Computed values

AlB4P4Sb (I-4) by PET-OMAD-S (machine-learned potential) -> bulk modulus B_0 130 GPa
Ca3AlO (Pm-3m) by SevenNet-0 (machine-learned potential) -> bulk modulus B_0 60 GPa
LaTlO3 (P6_3/mmc) by DFT-PBEsol -> bulk modulus B_0 125 GPa
Ti5Zn (P4/mmm) by PET-OMAD-S (machine-learned potential) (remark: doubtful: it relaxed to a cell whose proportions differ from the given one's by over 8%) -> bulk modulus B_0 100 GPa
MgYCu2 (Fm-3m) by HISS -> bulk modulus B_0 68 GPa
Ta2WCN2 (Cm) by DFT-PBEsol -> bulk modulus B_0 372 GPa
Sc6Si2TeSe3 (C2) by DFT-PBEsol (remark: doubtful: it relaxed to a cell whose proportions differ from the given one's by over 8%) -> bulk modulus B_0 82 GPa
RbSnInCl6 (P312) by hybrid DFT (HSE06) -> bulk modulus B_0 13 GPa
KRb3Ag2Sb2 (Pm) by DFT-PBEsol -> bulk modulus B_0 18 GPa
Au2AgIn (P4/mmm) by DFT-PBEsol -> bulk modulus B_0 114 GPa
SrPt4In (F-43m) by PET-OMat-S (machine-learned potential) -> bulk modulus B_0 126 GPa
Cs3GaF6 (P-1) by PET-MAD-S 1.6+D3(BJ) (machine-learned potential) -> bulk modulus B_0 38 GPa
Ca6Mg2Cu3Ag (I4mm) by PET-OMat-S (machine-learned potential) -> bulk modulus B_0 30 GPa
MgPd2Zn (P4/mmm) by DFT-PBEsol -> bulk modulus B_0 130 GPa
Hf2SSeTe2 (P3m1) by rVV10 -> bulk modulus B_0 33 GPa
Sn7PbO12 (P1) by DFT-PBEsol -> bulk modulus B_0 93 GPa